Calculated properties

At the r²SCAN level, La3PdGa10 in Pmmm shows an average Bader volume of La of 23.6 Å3, an average Bader volume of Pd of 19.9 Å3 and an average Bader volume of Ga of 20.3 Å3.

According to r²SCAN, ScRhPdPt in Pmmm has an ε2^inter(3 eV) of 19 and an ε2^inter(5 eV) of 8.2.

At the r2SCAN+rVV10 level, AgInBi2 in P4/mmm shows an ε2^inter(0.5 eV) of 79, an ε2^inter(0.75 eV) of 59, an ε2^inter(1 eV) of 42, an ε2^inter(1.25 eV) of 46, an ε2^inter(1.5 eV) of 28 and an ε2^inter(2 eV) of 29.

According to r²SCAN, Zr4VSe8 in C2/m has an average Bader volume of Zr of 13.8 Å3, an average Bader volume of V of 11.8 Å3 and an average Bader volume of Se of 30.0 Å3.